tetragonal Sc2HfIr3 (P4/mmm, No. 123) by PET-OMAD-S (machine-learned potential) → Voigt–Reuss–Hill shear modulus 57.87 GPa, Young's modulus (Voigt–Reuss–Hill average) 156.0 GPa, elastic stiffness constant C11 230.2 GPa, elastic stiffness constant C12 116.7 GPa, elastic stiffness constant C13 159.9 GPa, elastic stiffness constant C33 207.2 GPa
tetragonal Y3Ru2Ni (P4/mmm, No. 123) by PET-OMat-S (machine-learned potential) → Voigt–Reuss–Hill shear modulus 39.00 GPa, Young's modulus (Voigt–Reuss–Hill average) 103.3 GPa, elastic stiffness constant C11 180.3 GPa, elastic stiffness constant C12 56.92 GPa, elastic stiffness constant C13 63.48 GPa, elastic stiffness constant C33 158.1 GPa
Nb2AsP (C2) by PET-MAD-S 1.6+D3(BJ) (machine-learned potential) → Voigt–Reuss–Hill shear modulus 98.42 GPa, Young's modulus (Voigt–Reuss–Hill average) 246.9 GPa, Poisson's ratio (Hill) 0.255
rock-salt TiN (Fm-3m, No. 225) by GFN1-xTB (tight binding) → Voigt–Reuss–Hill shear modulus 101.3 GPa, Young's modulus (Voigt–Reuss–Hill average) 265.7 GPa, elastic stiffness constant C11 369.2 GPa, elastic stiffness constant C12 167.2 GPa, elastic stiffness constant C44 101.5 GPa, Poisson's ratio (Hill) 0.311; vs measured: shear modulus 173 GPa (Brillouin scattering), Young's modulus 450 GPa (298 K), C11 625 GPa (cubic), C12 165 GPa (cubic), C44 163 GPa (cubic), Poisson's ratio 0.25
monoclinic Pd5Ag2CuAuSn3 (Cm, No. 8) by PET-MAD-S 1.6 (machine-learned potential) → Voigt–Reuss–Hill shear modulus 23.50 GPa, Young's modulus (Voigt–Reuss–Hill average) 65.70 GPa, highest Γ-point phonon frequency of the simulation cell 179.1 cm^-1, formation energy referenced to the Imm2 phases of Pd5Ag2Cu2Sn3 and Pd5Ag2Au2Sn3 0.992 meV/atom, Poisson's ratio (Hill) 0.398, polycrystalline P-wave velocity 3.514 km/s
orthorhombic Nb2WMo4 (Fmm2, No. 42) by PET-OMAD-S (machine-learned potential) → Voigt–Reuss–Hill shear modulus 78.81 GPa, Young's modulus (Voigt–Reuss–Hill average) 212.2 GPa, Poisson's ratio (Hill) 0.346, polycrystalline P-wave velocity 5.466 km/s, vt (polycrystal) 2.651 km/s, ΘD (elastic) 352.4 K
rhombohedral Co3Sn4 (R-3m, No. 166) by PET-OMat-S (machine-learned potential) → Voigt–Reuss–Hill shear modulus 36.09 GPa, Young's modulus (Voigt–Reuss–Hill average) 96.15 GPa, elastic stiffness constant C11 124.5 GPa, elastic stiffness constant C12 65.38 GPa, elastic stiffness constant C13 88.22 GPa, elastic stiffness constant C33 135.9 GPa
monoclinic La2ZnGa2 (C2/m, No. 12) by SevenNet-0 (machine-learned potential) → Voigt–Reuss–Hill shear modulus 11.37 GPa, Young's modulus (Voigt–Reuss–Hill average) 31.64 GPa, Poisson's ratio (Hill) 0.392, polycrystalline P-wave velocity 3.187 km/s, vt (polycrystal) 1.345 km/s, ΘD (elastic) 153.8 K
monoclinic KRb2Tl3I6 (C2/m, No. 12) by PET-OMAD-S (machine-learned potential) → Voigt–Reuss–Hill shear modulus 5.99 GPa, Young's modulus (Voigt–Reuss–Hill average) 15.89 GPa, highest Γ-point phonon frequency of the simulation cell 98.81 cm^-1, formation energy referenced to the R-3m phases of RbTlI2 and KTlI2 0.594 meV/atom, Poisson's ratio (Hill) 0.327, polycrystalline P-wave velocity 2.149 km/s
tetragonal TaRu2In (P4/mmm, No. 123) by PBEsol → Voigt–Reuss–Hill shear modulus 93.37 GPa, Young's modulus (Voigt–Reuss–Hill average) 245.8 GPa, elastic stiffness constant C11 332.0 GPa, elastic stiffness constant C12 213.8 GPa, elastic stiffness constant C13 153.1 GPa, elastic stiffness constant C33 315.7 GPa
Al2SiSe (I-42d) by SevenNet-l3i5 (machine-learned potential) → Voigt–Reuss–Hill shear modulus 20.96 GPa, Young's modulus (Voigt–Reuss–Hill average) 56.29 GPa, elastic stiffness constant C11 81.34 GPa, elastic stiffness constant C12 52.37 GPa, elastic stiffness constant C13 46.94 GPa, elastic stiffness constant C33 82.18 GPa
rhombohedral Au2AgCuIn (R3m, No. 160) by PET-MAD-S 1.6 (machine-learned potential) → Voigt–Reuss–Hill shear modulus 15.70 GPa, Young's modulus (Voigt–Reuss–Hill average) 44.74 GPa, elastic stiffness constant C11 103.2 GPa, elastic stiffness constant C12 90.03 GPa, elastic stiffness constant C13 92.97 GPa, elastic stiffness constant C33 167.9 GPa
monoclinic Ta2VO6 (Cm, No. 8) by MACE-MPA-0 (machine-learned potential) → Voigt–Reuss–Hill shear modulus 72.02 GPa, Young's modulus (Voigt–Reuss–Hill average) 189.9 GPa, highest Γ-point phonon frequency of the simulation cell 812.1 cm^-1, Poisson's ratio (Hill) 0.318, polycrystalline P-wave velocity 5.886 km/s, vt (polycrystal) 3.039 km/s
triclinic Cd4FeOTe3Se (P1, No. 1) by SevenNet-l3i5 (machine-learned potential) → Voigt–Reuss–Hill shear modulus 10.18 GPa, Young's modulus (Voigt–Reuss–Hill average) 28.04 GPa, highest Γ-point phonon frequency of the simulation cell 323.9 cm^-1, formation energy referenced to the I-4 phases of Cd4FeOSe4 and Cd4FeOTe4 4.092 meV/atom, Poisson's ratio (Hill) 0.378, polycrystalline P-wave velocity 3.014 km/s
cubic NbRhCoGa (F-43m, No. 216) by PET-OMat-S (machine-learned potential) → Voigt–Reuss–Hill shear modulus 73.03 GPa, Young's modulus (Voigt–Reuss–Hill average) 193.8 GPa, elastic stiffness constant C11 255.2 GPa, elastic stiffness constant C12 152.1 GPa, elastic stiffness constant C44 92.22 GPa, Poisson's ratio (Hill) 0.327
monoclinic CdZnSiO4 (P2/m, No. 10) by SevenNet-0+D3(BJ) (machine-learned potential) → Voigt–Reuss–Hill shear modulus 55.96 GPa, Young's modulus (Voigt–Reuss–Hill average) 151.8 GPa, Poisson's ratio (Hill) 0.357, polycrystalline P-wave velocity 6.290 km/s, vt (polycrystal) 2.969 km/s, ΘD (elastic) 460.4 K